Task: estimate the LDA result for 1T-vanadium ditelluride (P-3m1) (+1% uniaxial strain along [0001]).
Answer: density of states N(E) averaged over approximately EF ± 0.2 eV 0.744 states/eV per atom, mean Fermi velocity ⟨vF⟩ 3.049 10⁵ m/s, spin polarization P close to the Fermi level -0.21 %, highest spin moment of any atom 0.685 Bohr magnetons, E(ε) − E(0) 0.279 meV/atom and uniaxial stress σ (positive in tension) 0.283 GPa

Q: What does PET-OMAD-S (machine-learned potential) give for GeSi7C8 (P3m1)?
A: The average volume per atom is 10.5 Å³ per atom.

Task: estimate the SevenNet-l3i5 (machine-learned potential) result for Ti3NbN4 (Pm-3m).
Answer: average volume per atom 10.0 Å³ per atom

Task: estimate the LDA (VWN) result for Sr2Bi2Se5 (P-3m1).
Answer: me* 0.18 mₑ

Q: What does r²SCAN give for Ca5ZnO6 (P-6m2)?
A: The a-axis lattice constant is 3.949 Å, the c is 13.99 Å, the density is 3.179 g/cm^3, the average nearest-neighbor distance ⟨dNN⟩ is 2.222 Å, the minimum distance from Zn to its nearest neighbors is 2.140 Å and the longest Zn bond length in the first coordination shell is 2.280 Å.

Task: estimate the MACE-MPA-0 (machine-learned potential) result for Pt2Al3 (P-3m1).
Answer: average volume per atom 16.2 Å³ per atom

Q: What does r²SCAN give for TaZrSe2 (P-6m2)?
A: The density of states N(E) averaged over approximately EF ± 0.2 eV is 1.021 states/eV per atom and the mean Fermi velocity ⟨vF⟩ is 2.556 10⁵ m/s.

Task: estimate the r²SCAN result for a 2D form of Mo2Se3Te (remark: doubtful).
Answer: CBM depth below vacuum 3.72 eV

Task: estimate the PW91 result for barium antimonate (P-31m) (+1.2% biaxial strain in the (0001) plane).
Answer: theoretical smallest direct gap 2.486 eV

Q: What does r²SCAN give for TaNb2N3 (Cm)?
A: The formation energy per atom is -1.37 eV atom⁻¹.

Task: estimate the GGA-PBEsol result for IrPtGeSi (P21/m) (-1.5% uniaxial strain along [010]).
Answer: a-axis lattice constant 5.469 Å, lattice parameter b 3.560 Å, c 6.204 Å, density 13.42 g/cm^3, average nearest-neighbor distance ⟨dNN⟩ 2.423 Å and minimum distance from Pt to its nearest neighbors 2.444 Å

Task: estimate the GGA-PBE result for LiCuBr2 (P4/mmm).
Answer: density 4.740 g/cm^3, average nearest-neighbor distance ⟨dNN⟩ 2.721 Å, a-axis lattice constant 3.848 Å, c 5.448 Å and average Br-site bond length (6 nearest neighbors) 2.722 Å

Q: What does rigid-ion Morse (force field) give for BST50 (Fm-3m)?
A: The total energy with respect to the P4/mmm configuration with 33% unlike-atom pairs is 5.665 meV/atom.

Task: estimate the GGA-PBEsol result for CoLaScO4 (I4mm) (remark: doubtful).
Answer: spin polarization P close to the Fermi level 29.32 %

Q: What does PET-OMat-S (machine-learned potential) give for Y3In2N5 (R-3m)?
A: The lowest zone-center optical phonon frequency (negative if imaginary) is 69.43 cm-1.

Task: estimate the PW91 result for silver sulfide (Cmcm) (-0.8% biaxial strain in the (001) plane) (remark: doubtful: it relaxed to a cell whose proportions differ from the given one's by over 8%).
Answer: E(ε) − E(0) 0.818 meV/atom and avg. in-plane stress (+ = tension) -0.737 GPa